DFT results

r²SCAN gives Pd3Ag5Au2 [No. 2] a product of resistivity and electron mean free path along the least favourable axis of 15.0 ×10⁻¹⁶ Ω m².
r²SCAN predicts that SrAg4Al4 [No. 87] has a product of resistivity and electron mean free path along the least favourable axis of 42.9 ×10⁻¹⁶ Ω m².
r²SCAN gives Fe2As3Se [Pm] a product of resistivity and electron mean free path along the least favourable axis of 132 ×10⁻¹⁶ Ω m² and a degree of transport spin polarisation of 5 %.
r²SCAN gives Y3TaPd12 [No. 123] a product of resistivity and electron mean free path along the least favourable axis of 33.4 ×10⁻¹⁶ Ω m².
r²SCAN gives Ca2AgZn3Sn4 [P-4m2] a product of resistivity and electron mean free path along the least favourable axis of 61.4 ×10⁻¹⁶ Ω m².
r²SCAN gives FeB2 (iron diboride) [No. 194] a product of resistivity and electron mean free path along the least favourable axis of 31.6 ×10⁻¹⁶ Ω m².
r²SCAN gives ZrW2B4 [No. 71] a product of resistivity and electron mean free path along the least favourable axis of 12.2 ×10⁻¹⁶ Ω m².
r²SCAN gives Ag4Au4Ga [No. 139] a product of resistivity and electron mean free path along the least favourable axis of 12.2 ×10⁻¹⁶ Ω m².